First-principles data

AgAu (space group R-3m, no. 166)
functional: r2SCAN
density of states within about 0.4 eV of the Fermi level: 0.298 states/eV per atom

GaInN2 (space group P3m1, no. 156), +3% (11-20) biaxial strain, out-of-plane dimension fixed
functional: PBE
mean distance to the nearest neighbour: 2.056 Å
shortest distance from Ga to its first shell of neighbours: 1.991 Å
longest distance from Ga to its first shell of neighbours: 2.113 Å